Computed values

Compound	Symmetry	Functional	Net moment [μB/atom]
trigonal FeMnY2Cl2	#156	r2SCAN+rVV10	0.07
monoclinic Ru2Ca5N6	#15	r²SCAN	0.00